Calculated properties

1. HfZrSb(001) slab (I4/mmm), sites: 2: the study of adsorption in the RPA (on RPBE's orbitals and structures) energy of CO on one atom less that at its best other site, in the RPA 0.04 eV